First-principles data

Within CCSD(T)//ωB97X-D3(BJ), dissociative ionization of gaseous BrF by electron impact to form Br⁺ + F + 2 e⁻ (remark: not checked against measurements) is found to have a thermochemical threshold energy at 0 K of 14.17 eV.
the gas-phase dissociative ionization e⁻ + MoCp(NH2) → MoCp⁺ + NH2 + 2 e⁻ was studied in CCSD(T)//ωB97X-D3(BJ) (remark: not checked against measurements), where its thermochemical threshold energy at 0 K equals 10.15 eV.
Within ωB97M-V//ωB97X-D3(BJ), the gas-phase ion-pair formation e⁻ + AlMe(OiPr) → Al(OiPr)⁺ + CH3⁻ + e⁻ (remark: not checked against measurements) is found to have a thermochemical threshold energy at 0 K of 9.85 eV.
Within r2SCAN-D4//ωB97X-D3(BJ), the gas-phase dissociative ionization e⁻ + Pd(allyl)F → Pd(allyl) + F⁺ + 2 e⁻ (remark: not checked against measurements) is found to have a thermochemical threshold energy at 0 K of 22.21 eV.
Within B2GP-PLYP-D3(BJ)//ωB97X-D3(BJ), the gas-phase dissociative electron attachment e⁻ + MgCl(NH2) → Mg(NH2) + Cl⁻ (remark: not checked against measurements) is found to have a thermochemical threshold energy at 0 K of 1.28 eV.
Within PBE0-D3(BJ)//ωB97X-D3(BJ), the reaction Sb(SiH3)2(g) + e⁻ → Sb(SiH3)⁻(g) + SiH3(g) (remark: not checked against measurements) is found to have a thermochemical threshold energy at 0 K of 0.73 eV.
Within ωB97M-V//ωB97X-D3(BJ), the gas-phase dissociative electron attachment e⁻ + GeClBr2 → GeBr2⁻ + Cl (remark: not checked against measurements) is found to have a thermochemical threshold energy at 0 K of 0.39 eV.
Within r2SCAN-D4//ωB97X-D3(BJ), the gas-phase dissociative electron attachment e⁻ + AlH2(tBu) → AlH(tBu) + H⁻ (remark: not checked against measurements) is found to have a thermochemical threshold energy at 0 K of 2.70 eV.